## Sc4Y3N7 (Immm)
PET-OMat-S+D3(BJ) (machine-learned potential) results
remark: without LO-TO splitting
top zone-centre optical mode: 623 cm^-1

## CaMg2SeS2 (Immm)
LDA results
remark: doubtful: it includes the strain energy of another functional's geometry
energy of mixing ΔE_mix (reference states: CaMg2S3 and CaMg2Se3, both in space group Immm): 10.73 meV/atom